Computed values

## rutile chromium(IV) oxide (P4₂/mnm)
DFT (PBE) results
density of states N(E) averaged over approximately EF ± 0.2 eV: 0.241 states/eV per atom
spin polarisation of the electronic states near the Fermi level: 100 %
max. atomic spin moment ms: 2.108 Bohr magnetons